First-principles data

- Ca3Ag3As2Sb [No. 189]: GGA-PBEsol shear modulus (Hill average) 39.42 GPa, Young's modulus (Hill average) 98.92 GPa, elastic constant C11 113.4 GPa, elastic constant C12 35.56 GPa, elastic constant C13 47.00 GPa, elastic constant C33 121.1 GPa
- Co2AuCu3Sn6 [No. 149]: PET-OMat-S (machine-learned potential) shear modulus (Hill average) 30.50 GPa, Young's modulus (Hill average) 82.01 GPa, elastic constant C11 120.6 GPa, elastic constant C12 79.95 GPa, elastic constant C13 59.95 GPa, elastic constant C33 150.7 GPa
- Ga2GeSe [No. 122]: SevenNet-0 (machine-learned potential) shear modulus (Hill average) 11.77 GPa, Young's modulus (Hill average) 31.95 GPa, elastic constant C11 50.91 GPa, elastic constant C12 33.82 GPa, elastic constant C13 29.90 GPa, elastic constant C33 46.69 GPa
- MgSc2Au2 [No. 127]: PET-OMat-S (machine-learned potential) shear modulus (Hill average) 34.07 GPa, Young's modulus (Hill average) 90.01 GPa, elastic constant C11 117.9 GPa, elastic constant C12 68.45 GPa, elastic constant C13 65.52 GPa, elastic constant C33 119.1 GPa
- MnFe2Ni [No. 166]: r²SCAN (remark: doubtful) shear modulus (Hill average) 61.18 GPa, Young's modulus (Hill average) 161.7 GPa, elastic constant C11 270.4 GPa, elastic constant C12 102.5 GPa, elastic constant C13 71.53 GPa, elastic constant C33 331.0 GPa
- Ni2Pd2Cu [Cmcm]: EAM (force field) shear modulus (Hill average) 42.32 GPa, Young's modulus (Hill average) 115.4 GPa, highest zone-centre vibration of the computed cell 252.4 cm⁻¹, energy of mixing from Pd4Cu and Ni4Cu in the I4/mmm structure 44.49 meV/atom, Poisson's ratio (Hill average) 0.364, longitudinal speed of sound in a polycrystal 4.417 km/s
- Hf3WPd4Si4 [No. 6]: SevenNet-0 (machine-learned potential) shear modulus (Hill average) 46.12 GPa, Young's modulus (Hill average) 127.7 GPa, highest zone-centre vibration of the computed cell 337.2 cm⁻¹, Poisson's ratio (Hill average) 0.384, longitudinal speed of sound in a polycrystal 4.711 km/s, transverse speed of sound in a polycrystal 2.046 km/s
- SnSi3C [No. 44]: PET-MAD-S 1.6 (machine-learned potential) shear modulus (Hill average) 62.92 GPa, Young's modulus (Hill average) 157.0 GPa, Poisson's ratio (Hill average) 0.247, Vickers hardness (empirical estimate) 9.501 GPa, longitudinal speed of sound in a polycrystal 6.923 km/s, transverse speed of sound in a polycrystal 4.011 km/s
- AgIn2BiTe2 [No. 119]: r²SCAN shear modulus (Hill average) 14.74 GPa, Young's modulus (Hill average) 39.30 GPa, elastic constant C11 63.99 GPa, elastic constant C12 21.33 GPa, elastic constant C13 32.88 GPa, elastic constant C33 50.93 GPa
- LaRhGa4Ge2 [No. 123]: HSE06 shear modulus (Hill average) 28.95 GPa, Young's modulus (Hill average) 78.71 GPa, elastic constant C11 130.5 GPa, elastic constant C12 80.09 GPa, elastic constant C13 69.33 GPa, elastic constant C33 141.5 GPa
- Ag3TaSSe3 [No. 160]: PET-OMat-S+D3(BJ) (machine-learned potential) shear modulus (Hill average) 9.41 GPa, Young's modulus (Hill average) 25.08 GPa, elastic constant C11 35.73 GPa, elastic constant C12 16.13 GPa, elastic constant C13 21.51 GPa, elastic constant C33 35.92 GPa
- Mg2NiAl3 [P63/mmc]: SevenNet-l3i5 (machine-learned potential) shear modulus (Hill average) 34.27 GPa, Young's modulus (Hill average) 89.63 GPa, elastic constant C11 118.6 GPa, elastic constant C12 58.18 GPa, elastic constant C13 54.63 GPa, elastic constant C33 127.2 GPa
- Pd4SnPb [No. 31]: PET-MAD-S 1.6 (machine-learned potential) shear modulus (Hill average) 21.93 GPa, Young's modulus (Hill average) 61.67 GPa, highest zone-centre vibration of the computed cell 177.7 cm⁻¹, energy of mixing from Pd2Sn and Pd2Pb in the Pnma structure 8.059 meV/atom, Poisson's ratio (Hill average) 0.406, longitudinal speed of sound in a polycrystal 3.413 km/s
- Ti6MoCu [I4/mmm]: EAM (force field) (remark: doubtful: it relaxed to a cell whose proportions differ from the given one's by over 8%) shear modulus (Hill average) 42.81 GPa, Young's modulus (Hill average) 114.8 GPa, elastic constant C11 205.2 GPa, elastic constant C12 45.26 GPa, elastic constant C13 109.3 GPa, elastic constant C33 145.5 GPa
- Ru2TaVO8 [No. 44]: MACE-MPA-0 (machine-learned potential) shear modulus (Hill average) 77.88 GPa, Young's modulus (Hill average) 208.8 GPa, highest zone-centre vibration of the computed cell 722.9 cm⁻¹, Poisson's ratio (Hill average) 0.340, longitudinal speed of sound in a polycrystal 6.781 km/s, transverse speed of sound in a polycrystal 3.336 km/s
- In3BAs2Sb2 [No. 8]: GGA-PBEsol shear modulus (Hill average) 29.16 GPa, Young's modulus (Hill average) 74.92 GPa, Poisson's ratio (Hill average) 0.284, Vickers hardness (empirical estimate) 4.404 GPa, longitudinal speed of sound in a polycrystal 4.076 km/s, transverse speed of sound in a polycrystal 2.238 km/s
- La2Y2PtCu3 [No. 25]: MACE-MPA-0 (machine-learned potential) shear modulus (Hill average) 19.54 GPa, Young's modulus (Hill average) 52.77 GPa, highest zone-centre vibration of the computed cell 138.9 cm⁻¹, energy of mixing from Y4PtCu3 and La4PtCu3 in the Pmm2 structure 9.481 meV/atom, Poisson's ratio (Hill average) 0.350, longitudinal speed of sound in a polycrystal 3.391 km/s
- Zr7TaC4N4 [No. 6]: MACE-MPA-0 (machine-learned potential) shear modulus (Hill average) 138.8 GPa, Young's modulus (Hill average) 348.4 GPa, Poisson's ratio (Hill average) 0.255
- RbCrVCl6 [P312]: GGA-PBEsol shear modulus (Hill average) 9.86 GPa, Young's modulus (Hill average) 25.70 GPa, elastic constant C11 47.99 GPa, elastic constant C12 20.06 GPa, elastic constant C13 12.47 GPa, elastic constant C33 24.52 GPa
- PtSCl2 [No. 2]: r2SCAN+rVV10 shear modulus (Hill average) 11.98 GPa, Young's modulus (Hill average) 30.64 GPa, Poisson's ratio (Hill average) 0.279
- YTiCu5Pd [No. 25]: SevenNet-l3i5 (machine-learned potential) shear modulus (Hill average) 31.40 GPa, Young's modulus (Hill average) 86.20 GPa, highest zone-centre vibration of the computed cell 239.8 cm⁻¹, energy of mixing from YTiPd6 and YTiCu6 in the Pmm2 structure -39.50 meV/atom, Poisson's ratio (Hill average) 0.373, longitudinal speed of sound in a polycrystal 4.474 km/s
- SrCaCuSb [No. 119]: SevenNet-l3i5+D3(BJ) (machine-learned potential) shear modulus (Hill average) 12.07 GPa, Young's modulus (Hill average) 33.26 GPa, energy of mixing from Sr2CuSb and Ca2CuSb in the Fm-3m structure 19.52 meV/atom, Poisson's ratio (Hill average) 0.377, longitudinal speed of sound in a polycrystal 3.557 km/s, transverse speed of sound in a polycrystal 1.579 km/s
- Sc2Hf2N3 [No. 12]: MACE-MPA-0 (machine-learned potential) shear modulus (Hill average) 107.6 GPa, Young's modulus (Hill average) 267.9 GPa, Poisson's ratio (Hill average) 0.244, longitudinal speed of sound in a polycrystal 6.035 km/s, transverse speed of sound in a polycrystal 3.511 km/s, elastic Debye temperature 489.7 K
- Ga2SnTe [No. 122]: GGA-PBEsol shear modulus (Hill average) 23.54 GPa, Young's modulus (Hill average) 59.72 GPa, elastic constant C11 64.03 GPa, elastic constant C12 33.69 GPa, elastic constant C13 31.51 GPa